Calculated properties

Formula & Space group & Case & Theory & Remark & Result \\
\hline
iridium silicide IrSi2 & #64 & - & PBEsol & - & formation energy -0.57 eV/atom \\
Ag3Si & P63/mmc & - & r2SCAN & - & volume 16.7 Å³/atom \\
Sr-Pt-Zn-Al compound SrPt2ZnAl & #119 & - & rev-vdW-DF2 & - & volume 19.8 Å³/atom \\
Cd4ZnSeTe4 & #119 & - & PET-OMAD-S (machine-learned potential) & without LO-TO splitting & highest zone-center phonon frequency 185 cm-1 \\
indium aluminum antimonide InAl3Sb4 & #156 & - & rev-vdW-DF2 & - & formation energy -0.15 eV/atom \\
barium lanthanum copper oxide BaLaCuO4 & #107 & +3% (001) biaxial strain & MACE-MPA-0 (machine-learned potential) & - & energy relative to the unstrained cell 8.508 meV/atom; mean in-plane stress, positive in tension 3.090 GPa \\
yttrium gallium aluminum nitride YGaAl3N5 & #44 & +1.5% (100) biaxial strain & SevenNet-l3i5 (machine-learned potential) & - & energy relative to the unstrained cell 6.003 meV/atom; mean in-plane stress, positive in tension 5.190 GPa \\
Mn-Os-Al compound MnOs2Al3 & #65 & - & MS1 & - & calculated band gap 0.00 eV \\
magnesium lead sulfide Mg2Pb3S5 & #166 & - & SCAN+rVV10 & - & calculated smallest direct gap 1.222 eV \\
cerium zirconium palladium antimonide CeZrPd2Sb2 & #12 & +3% [11-20] uniaxial strain & PBEsol & - & lattice constant a 7.808 Å; lattice constant b 4.692 Å; lattice constant c 6.977 Å; density 8.938 g/cm³; mean distance to the nearest neighbour 2.793 Å; shortest distance from Pd to its first shell of neighbours 2.674 Å \\
Co-Pd-Al compound Co2PdAl3 & #123 & - & PBEsol & - & calculated band gap 0.00 eV \\
In3AsS2 & Immm & - & SevenNet-0 (machine-learned potential) & - & bulk modulus 51 GPa \\
In4P2BiSb & P-4m2 & - & PBEsol+D3 & - & elastic constant C44 23.92 GPa; Poisson's ratio (Hill average) 0.332; longitudinal speed of sound in a polycrystal 3.719 km/s; transverse speed of sound in a polycrystal 1.865 km/s; elastic Debye temperature 199.9 K \\
Ba2SrRuSe6 & I4/m & - & r2SCAN & - & net magnetic moment 0.13 μB/atom \\
rubidium vanadium fluoride Rb2VF4 & #139 & (001)-plane biaxial strain: +1%, cell clamped out of plane & HSE06 & - & highest zone-centre vibration of the computed cell 469.8 cm⁻¹; largest spin moment on one atom 2.443 μB; energy relative to the unstrained cell 1.269 meV/atom; mean in-plane stress, positive in tension 1.133 GPa \\
barium calcium oxide Ba4CaO5 & #87 & - & HSE06 & - & bulk modulus 77 GPa \\